First-principles data

With DFT-HSE06, we obtain for the Si_i defect in luzonite-type Ga0.75Al0.25As (ordered alloy) a distance from the Si atom to its nearest neighbour, Ga (charge +2) of 2.64 Å, a distance from the Si atom to its nearest neighbour, Ga (charge 0) of 2.27 Å and a distance from the Si atom to its nearest neighbour, Ga (charge -2) of 2.31 Å.